HfTiCSi (Pmn21, no. 31) by DFT-PBEsol -> distance from Ti to its farthest first-shell neighbor 2.646 Å
TiNbAl6 (C2/m, no. 12), +2% (100) biaxial strain by DFT (LDA) -> distance from Ti to its farthest first-shell neighbor 2.877 Å, ε_zz (z normal to the (100) plane) -0.791 %
Ti2Cl3I3 (Amm2, no. 38), +1% [100] uniaxial strain by PBE+D3(BJ) -> distance from Ti to its farthest first-shell neighbor 3.119 Å, ⟨ε_⊥⟩ -0.146 %
Ti2NbVO8 (Cm, no. 8), +1% (001) biaxial strain by DFT-PBEsol -> distance from Ti to its farthest first-shell neighbor 2.167 Å, ε_zz (z normal to the (001) plane) -0.720 %
Pb2SnTiO6 (Pmm2, no. 25), +1.6% (001) biaxial strain by DFT-PBE -> distance from Ti to its farthest first-shell neighbor 1.734 Å, ε_zz (z normal to the (001) plane) -4.294 %
TiO2(B) (C2/m, no. 12), -1.5% (001) biaxial strain by DFT-PBEsol -> distance from Ti to its farthest first-shell neighbor 2.139 Å, ε_zz (z normal to the (001) plane) 1.278 %
TiGeO4 (Cmmm, no. 65), +2% (100) biaxial strain by DFT-PBE -> distance from Ti to its farthest first-shell neighbor 2.059 Å, ε_zz (z normal to the (100) plane) -0.788 %
TiW3 (P2/m, no. 10), -0.75% [001] uniaxial strain by DFT (LDA) -> distance from Ti to its farthest first-shell neighbor 2.735 Å, ⟨ε_⊥⟩ 0.260 %
BaSrTi2O6 (Amm2, no. 38), +1% (010) biaxial strain by DFT-PBEsol -> distance from Ti to its farthest first-shell neighbor 2.100 Å, ε_zz (z normal to the (010) plane) -0.471 %
TiNbSi4 (Amm2, no. 38), +3% [001] uniaxial strain by DFT-PBEsol -> distance from Ti to its farthest first-shell neighbor 2.825 Å, ⟨ε_⊥⟩ -0.583 %
TiSi2O6 (C2), -1.6% biaxial strain in the (001) plane by DFT-PBEsol -> distance from Ti to its farthest first-shell neighbor 1.808 Å
Pb2HfTiO6 (Pmm2), +2% uniaxial strain along [010] by DFT-PBEsol -> distance from Ti to its farthest first-shell neighbor 2.026 Å, ⟨ε_⊥⟩ -0.602 %